Computed values

amorphous SiO_x (x = 1.75) in a supercell of composition Si40O70, one triplet O2 molecule by r²SCAN+rVV10 (remark: not checked against measurements; the glass is a bond-switching model; the search can miss sites where the gas takes an electron or reacts) -> median activation energy of permeability for 5 model cells (peak of the lowest-barrier path across the glass, gas-phase reference) 0.69 eV, permeation barrier height ΔE‡ + ΔZPE (highest point of the easiest path through the glass minus the free gas, median of 5 cells) 0.74 eV, diffusion energy barrier ΔE_diff (top of the easiest pathway through the glass, with the lowest-energy site as zero), median value for 5 cells 1.00 eV, diffusion barrier including zero-point energy, from the lowest-energy site to the top of the easiest path through the glass (median over 5 cells) 1.03 eV